First-principles data

crystal & symmetry & case & functional & remark & result \\
\hline
baddeleyite (ZrO2) & - & Ag-on-Zr substitution, charge +2, spin 1/2, about C1 symmetry, nucleus: O with 1 Ag at 2.02 Å and 2 Zr at 2.18 to 2.26 Å, 2.63 Å from the atom with the most spin & HSE06 hybrid DFT & a lower, rearranged state exists & ¹⁷O HFC principal value A_ii (lowest in magnitude) -0.70 MHz; ¹⁷O principal hyperfine coupling constant (middle by magnitude) 1.44 MHz; largest-magnitude principal value of the ¹⁷O hyperfine tensor -23.9 MHz; core spin-polarisation contribution to A_iso(¹⁷O) 7.04 MHz \\
C & Fd-3m & Si-vacancy complex, total magnetization (μB): 1 for q = +1, 2 for q = 0 & r2SCAN meta-GGA & one charge would lose its carrier to a band & mass-weighted structural difference ΔQ = (Σ m_i ΔR_i²)^½ between charge states +1 and 0 0.13 amu^½ Å; largest shift in atomic position between the relaxed +1 and 0 charge states 0.01 angstrom \\
MgZnO2 (Pmc21) with In on 3.12% of the Zn sites (6.6×10²⁰ cm⁻³) & - & ordered alloy, periodic array of neutral dopants, at the undoped r2SCAN lattice, no spin-orbit coupling & LAK on r2SCAN geometries & the same calculation in HSE06 missed its lab check & optical bandgap increase with E_F raised rigidly in the undoped host bands to give the same electron count 0.746 eV; rigid-band electron optical effective mass of the undoped host at equal carrier density 0.441 m₀; unscreened plasmon energy of the undoped host at matched electron density in the rigid-band approximation (RBA) 1.44 eV \\
a-Ga2O3 & - & Ga atom (with a share of the trapped electrons; neighbours O at 1.88, 2.01, 2.04 and 2.34 Å; nearest metal Ga at 2.64 Å; 1.67 Å from the defect) at an O vacancy (charge 0; the missing O was bonded to 3 Ga; nearest metals Ga at 1.7 Å, Ga at 1.7 Å, Ga at 2.1 Å, Ga at 3.1 Å and Ga at 3.2 Å) & r2SCAN ΔSCF & not checked against measurements; a learned potential made the glass & XPS chemical shift ΔE_b of the Ga 2p level relative to its mean in the defect-free film -0.79 eV \\
elementary step (CH3)3CNH2* → CH3C(CH2)(CH3)NH2* + H* on the Rh(111) surface precovered by 2.5 Me-amd nm⁻² & - & 1.57 nm² cell, Me-amd: N,N'-dimethylacetamidinate & harmonic transition-state theory on RPBE//rev-vdW-DF2 & any barrier to entering the layer is left out; may be too fast, as any rise to the separated fragments isn't counted & log10 of the reactive sticking probability at 300 °C, assuming no blocking by the layer -22.9 \\
MgO & - & Mn hopping between interstitial positions, path: the lowest for long-range travel, charge +2 & HSE06 hybrid DFT & a rival form or path lies close; the supercell may bias an open shell's anisotropy; not checked against measurements & lowest eigenvalue of the saddle-point elastic dipole tensor relative to the orientation-averaged ground state (positive for lattice expansion) -18.2 eV; ΔP_2 (ΔP_1 ≤ ΔP_2 ≤ ΔP_3), principal values of the saddle-point elastic dipole minus the orientation-averaged ground-state dipole, positive = expansive 8.6 eV; maximum eigenvalue of the elastic dipole difference P_saddle − ⟨P_gs⟩, with ⟨ ⟩ the average over orientations (positive = expansive) 10.4 eV \\
HfZrO4 & Pc & defect pair of an O vacancy and a Si-on-Hf substitution, O site, 2 Hf + 1 Zr neighbours at a mean 2.11 Å, net moment 1 μB at charge +1 and 0 μB at charge 0, metastable form at charge +1 & DD-r2SCAN & it has rearranged away from the named sites; one charge is never the lowest (negative U); such values missed their lab check & reorganization energy in charge state +1, from the optimized geometry of charge state 0 1.45 eV; mean number of phonons emitted (Huang–Rhys factor) on relaxing in charge state +1 from the charge 0 geometry 44; effective vibrational quantum ħΩ at charge +1 along the generalized coordinate Q between charge states +1 and 0 29 meV; reorganization energy in charge state 0, from the optimized geometry of charge state +1 1.53 eV; mean number of phonons emitted (Huang–Rhys factor) on relaxing in charge state 0 from the charge +1 geometry 41; effective vibrational quantum ħΩ at charge 0 along the generalized coordinate Q between charge states +1 and 0 33 meV \\
regular arsenic-arsenic bond near the interface of Al2O3 with the arsenic-terminated (001) face of GaAs & - & 1.0 Å into the GaAs from interface 1, the upper As-terminated (001) face of GaAs against Al2O3, at a site bonded to 1 As + 2 Ga & TASK & one site in one model; the same calculation in HSE06 missed its lab check & E_t − E_v (0/-1), GaAs 1.45 eV \\
amorphous In-Ga oxide (In:Ga = 1:5) & - & O atom (bonded to 3 Ga; 2.93 Å from the defect) at interstitial H (charge -1; as H on metal; nearest metals Ga at 1.5 Å, In at 2.5 Å, Ga at 2.8 Å, Ga at 2.9 Å and Ga at 3.2 Å) & r2SCAN meta-GGA & not checked against measurements; a learned potential made the glass; usually not the lowest form at this charge; without the cell's charged background, about 0.2 eV higher per unit of positive charge; with the core hole its sign may differ & initial-state O 1s core-level binding energy shift relative to the O average in the defect-free film 0.10 eV; O 1s binding energy shift in the initial-state approximation, relative to the same atom without the defect 0.28 eV \\
reaction IrCl(CO)3* → Ir(CO)3* + Cl* on Si-terminated IrSi(011) (axes b < a < c) precovered with 7.6 CH3 per nm² & - & 1.57 nm² of surface per periodic cell & harmonic transition-state theory on rev-vdW-DF2 & this method missed its lab check on clean surfaces' barriers; the saddle has no imaginary mode on a rigid slab; the surface itself rearranges; the layer rearranges into a higher form than its reference, and a lower one may exist; may be too fast, as any rise to the separated fragments isn't counted & log10 of the reactive sticking probability at 300 °C, assuming no blocking by the layer -12.2 \\
wurtzite GaN & P63mc & Pt on Ga's site, charge -1, spin 1, about C3v symmetry, nucleus: Ga with 4 N at 1.91 to 1.97 Å, 3.18 Å from the atom with the most spin, mean of 6 alike & PBEsol on HSE06 geometries & - & C_Q(⁶⁹Ga) -11.5 MHz; Voronoi spin population of the atom 0.012 electrons \\
loss of H⁺ from [Cd(CH2N5)(H2O)5]⁺ to give [Cd(CH2N5)(OH)(H2O)4] in water & - & ligand, in any protonation state: 5-aminotetrazolate & PBE0-D3(BJ)/SMD//B3LYP-D4 with no outer waters and a literature proton hydration energy & the same calculation in ωB97M-V/SMD missed its lab check; the method's mean absolute error on like measurements is 4.1 log units & pK_a at 25 °C 11.0 \\
monoclinic HfO2 & P21/c & defect pair of a N-on-O substitution and a N-on-O substitution, O sites: CN = 4 to Hf, d_avg = 2.20 Å, and CN = 4 to Hf, d_avg = 2.20 Å, M = 1 μB (q = -1), 0 μB (q = -2), metastable at q = -2 & r2SCAN meta-GGA & one charge is never the lowest (negative U); the pair isn't bound at some charges; such values missed their lab check & reorganization energy in charge state -1, from the optimized geometry of charge state -2 0.85 eV; mean number of phonons emitted (Huang–Rhys factor) on relaxing in charge state -1 from the charge -2 geometry 25; effective vibrational quantum ħΩ at charge -1 along the generalized coordinate Q between charge states -1 and -2 27 meV; reorganization energy in charge state -2, from the optimized geometry of charge state -1 1.03 eV; mean number of phonons emitted (Huang–Rhys factor) on relaxing in charge state -2 from the charge -1 geometry 28; effective vibrational quantum ħΩ at charge -2 along the generalized coordinate Q between charge states -1 and -2 30 meV \\
α-cristobalite SiO2(101) surface with 4.9 single silanol groups per nm² & - & band of the O-H stretch of weakly hydrogen-bonded OH bonded to Si (the higher in wavenumber of 2 such; one mode per cell) at the reacting site before the step Hf-O-H* + TiCl4 → Hf-O-TiCl3* + HCl (earlier: HfCl4 binds at O-H and loses Cl as HCl, then H2O replaces the grafted group's Cl with OH, releasing HCl (three times)), cell covering 1.6 square nanometres & r2SCAN+rVV10 & such values missed their lab check in r2SCAN+rVV10; rough for a hydrogen-bonded group & anharmonic vibrational frequency in the Morse approximation 3586 1/cm \\
In-Ga-Zn oxide (amorphous, 4:1:1 metal atomic ratio) & - & O atom (bonded to 3 In at 2.03 to 2.17 Å), undefected host, quenched structure no. 6 & LAK on r2SCAN geometries & such values missed their lab check; a learned potential made the glass & electric quadrupole coupling constant C_Q of the O-17 nucleus 4.44 MHz \\
adsorbate-free β-Si3N4(0001) & - & surface N atom (bonded to 2 Si, and to C of the adsorbate; 0.2 Å below the adsorbate-free surface's top heavy atom) beside reacted hexafluorobutadiene (split into C2F3 (on N and Si), C2F2 (on N and Si) and F (on Si)), surface coverage 0.67 nm⁻² & r2SCAN+rVV10 & the surface is metastable, as it has a lower form; other products may be lower & smallest bonded N–Si distance 1.87 angstrom; longest N–Si bond length 1.88 angstrom; substrate–adsorbate bond distance d(N–C) 1.28 angstrom \\
amorphous In-Zn oxide (In:Zn = 1:2) & - & O atom (bonded to 1 In and 3 Zn at 1.90 to 2.32 Å), defect-free, quenched sample 7 & r2SCAN with semicore states & such values missed their lab check; a learned potential made the glass & electric quadrupole coupling constant C_Q of the O-17 nucleus 3.08 MHz \\
zinc-blende ZnS & F-43m & Cl in an interstitial position & G0W0 from r2SCAN + r2SCAN relaxation energies & a lower state may be missing; the host's gap may be too narrow; not converged with the cell's size; not checked against measurements & transition level (-/+) above E_v 1.90 eV \\
aqueous conversion of [WO2(C3H3O4)2(OH)]⁻ (distorted octahedral, singlet, ligand bound by 3 carboxyl O, protonated at carboxyl O ×2) to [WO2(C3H2O4)(C3H3O4)]⁻ (octahedral, singlet, ligand bound by 4 carboxyl O, protonated at carboxyl O) & - & balanced by liquid water; ligand, in any protonation state: malonate & r2SCAN-D4/SMD//B3LYP-D4 with no outer waters & not checked against measurements & ΔG⦵ at 25 °C 2.0 kJ mol⁻¹ \\
TiN(111), with a full layer of NH in the places of the next N & - & reaction N-H* + Hf(NEtMe)4 → N-Hf(NEtMe)3* + HNEtMe (first ligand exchange), 0.93 nm² cell & RPBE//r2SCAN+rVV10 & not checked against measurements; includes a rearrangement after desorption & desorption energy of the volatile product -1.77 eV \\
gaseous SbH(NEtMe)2 & - & name: bis(ethylmethylamido)hydridoantimony & G0W0@ωB97X-D3(BJ)//ωB97X-D3(BJ) & - & negative of the energy of occupied level 1 relative to vacuum, counted from the highest, degenerate levels grouped 7.8 eV \\
gas-phase protolysis Sc(Me-amd)Cp2 + HCl → Sc(Me-amd)CpCl + CpH & - & Me-amd: N,N'-dimethylacetamidinate & ωB97M-V//ωB97X-D3(BJ) & this method missed its lab check on activation energies; a lower saddle may exist & enthalpy barrier at 298 K with respect to the free reactants on the singlet potential energy surface 39.2 kJ mol⁻¹ \\
In-Ga-Zn oxide (amorphous, 1:3:2 metal atomic ratio) & - & O atom (of those within 4 Å) whose 1s level changes most at an O vacancy (charge +2) & LAK with a full core hole on r2SCAN geometries & such values missed their lab check; a learned potential made the glass; some sites include a lasting rearrangement of the glass & O K-edge XAS center-of-mass shift vs. the same atom with no defect (avg. of the 5 sites with 1 O–In and 2 O–Ga bonds) -0.02 eV; centroid shift of the O K-edge X-ray absorption, same atom with versus without the defect, mean over 6 sites bonded to 1 In, 2 Ga and 1 Zn -0.22 eV; centroid shift of the O K-edge X-ray absorption, same atom with versus without the defect, mean over 3 sites bonded to 1 In, 1 Ga and 1 Zn -0.06 eV; centroid shift of the O K-edge X-ray absorption, same atom with versus without the defect, mean over 3 sites bonded to 1 In, 1 Ga and 2 Zn -0.09 eV \\
Ta(NH2)Cp(CO)2 adsorbed on N-terminated ε-TaN(10-11) & - & - & r2SCAN+rVV10//rev-vdW-DF2 & the same calculation in rev-vdW-DF2 missed its lab check & formation energy (reference states: Ta(s), CH4(g), H2O(g), NH3(g), H2(g)) 4.34 eV \\
fluorinated bixbyite In2O3(111) slab with 3.4 bridge-site F atoms per nm² of surface & - & reacted HCl (split into Cl (on In) and H (on O)), surface coverage 0.56 nm⁻² & r2SCAN on r2SCAN+rVV10 geometries & other products may be lower & vacuum-level shift upon adsorption (vs. the adsorbate-free surface) -0.03 eV \\
GaAs & - & defect pair of a Zn-on-Ga substitution and a Ga-on-As antisite, q = 0, S = 1/2, approximate Cs symmetry & HSE06 hybrid DFT & probably depends on the cell's size & net spin magnetization summed over all As sites 0.42 electrons; net spin magnetization summed over all Ga sites 0.57 electrons; net spin magnetization summed over all Zn sites 0.00 electrons \\
amorphous Ta36Si54C10 (a-Ta36Si54C10) & - & melt-quenched, frozen ions & LDA + Kubo-Greenwood on PBEsol geometries & the same calculation in r2SCAN missed its lab check on glasses; glasses richer in Si come out far too low; some light atoms bonded to each other; a learned potential made the glass & residual electrical resistivity ρ_res 171 μΩ-cm \\
clean Cu2O(111) & - & C atom (in C2H5Zn; bonded to 2 H, C and Zn) of reacted ZnEt2 (split into C2H5Zn (on Cu and O) and C2H5O (with O from the slab, with no bond to the surface)), surface coverage 0.81 nm⁻² & r2SCAN ΔSCF on r2SCAN+rVV10 geometries & not checked against measurements; another termination may be more stable; the surface is metastable, as it has a lower form; includes a rearrangement of the slab; other products may be lower & C 1s core-level shift vs. C bonded to 2 H, C and Zn in gas-phase ZnEt2 -0.21 eV; initial-state C 1s CLS relative to C bonded to 2 H, C and Zn in gas-phase DEZn 1.38 eV; final-state (screening) part of the C 1s shift (relative to C bonded to 2 H, C and Zn in gaseous ZnEt2) -1.59 eV \\
C2/m β-Ga2O3 with 8.33% V-for-Ga substitution (3.2×10²¹ dopants per cm³) & - & ordered array of neutral impurities, 6 nearest-neighbor O, pure host's r2SCAN lattice, spin-orbit coupling neglected & HSE06 on r2SCAN geometries & not checked against measurements & first moment of the lowest minority-spin V d conduction-band level above the VBM 6.26 eV; E_min(V d, minority spin, CB) − E_VBM 5.98 eV; top of the lowest spin-minority V d-derived band in the CB, measured from the VBM 6.39 eV; occupation of the lowest minority-spin V d level in the conduction band 0.0 %; V contribution to the lowest V d level in the conduction band, minority-spin channel 77 % \\
In-Ga-Zn oxide (amorphous, 1:2:1 metal atomic ratio) & - & O atom (bonded to 2 In and 2 Ga; to 2 In and 1 Ga without the defect; 3.60 Å from the defect) at interstitial H (charge -1; as a hydroxyl; nearest metals In at 2.7 Å, In at 2.9 Å, Ga at 3.1 Å, Ga at 3.2 Å and In at 3.2 Å) & r2SCAN meta-GGA & such values missed their lab check; a learned potential made the glass; metals trap two of the electrons, and in HSE06 such forms are almost never as stable as charge +1; includes a lasting rearrangement of the glass; the sign means little, as η is near 1 & electric quadrupole coupling constant C_Q of the O-17 nucleus -3.09 MHz; quadrupolar asymmetry parameter η_Q 0.92 \\
(Al_MoV_S) pair in suspended monolayer 2H-MoS2 & - & - & HSE06 hybrid DFT & not checked against measurements & formation energy when neutral (from fcc Al, bcc Mo and α-S) 4.89 eV \\
zinc-blende AlAs & F-43m & Be on Al's site next to a vacancy of As, charge +2, atom: As with 1 Be at 2.21 Å and 3 Al at 2.45 to 2.48 Å, 2.2 Å from the defect & PBEsol ΔSCF on r2SCAN geometries & such values missed their lab check; one k-point can split like atoms by about 0.3 eV & change in arsenic 3d binding energy from its perfect-crystal value 0.39 eV \\